Computed values

Crystal  Symmetry  Case  Theory  Remark  Result
As4Au2Ba3Zn2  P-3m1, No. 164  -  HSE  -  V/N 26.3 Å³ per atom
As4Se3  R-3m, No. 166  P = 3 GPa  rev-vdW-DF2  -  theoretical Eg 0.00 eV
CaF5Zn  C2/c, No. 15  lattice parameters set to SrZnF5 values  PET-MAD-S 1.6 (machine-learned potential)  -  lowest optical-branch frequency at the BZ center (negative for an imaginary mode) 81.73 cm-1
AgN2P  I-42d, No. 122  -  r2SCAN+D3(BJ)-ATM  -  total (electronic + ionic) dielectric constant 11.0
AuCsMgSe2  Cmme, No. 67  -  PET-OMat-S (machine-learned potential)  -  V/N 31.4 Å³ per atom
AlCoNbNi  F-43m, No. 216  P = 4.5 GPa  GGA-PBEsol  -  magnetic moment 0.17 μB per atom
Ga3AlPAs3  Amm2  +0.75% biaxial strain in the (001) plane  GFN1-xTB (tight binding)  -  strain energy 0.672 meV per atom; average in-plane stress (tensile positive) 0.595 GPa
AsF4  P1  at 6 GPa  HSE06+D3(BJ)  without LO-TO splitting  maximum zone-center phonon frequency (no LO-TO splitting) 787 cm-1
MnFe2Pt3  P2/m  -  PET-OMat-S (machine-learned potential)  not the ground state  G_VRH 78.39 GPa; VRH Young's modulus 205.1 GPa; Poisson's ratio νH in the Hill approximation 0.308; longitudinal sound velocity vl (polycrystalline) 4.407 km/s; shear sound speed (polycrystalline) 2.321 km/s; Debye temperature derived from elastic moduli 318.3 K
Li2Sn2BrCl5  P1  -  DFT-LDA  -  theoretical minimum direct energy gap 3.161 eV
CaMgO4Sr2  Cmmm, No. 65  -  r²SCAN  -  ΔEf -2.82 eV/atom
AgNiY  Cmcm, No. 63  -  r²SCAN  -  density 7.537 g/cm³; average nearest-neighbor distance 2.736 Å; cell parameter a 4.168 Å; cell length b 9.546 Å; unit-cell parameter c 5.659 Å; average distance from the Ni site to its 9 nearest neighbors 2.807 Å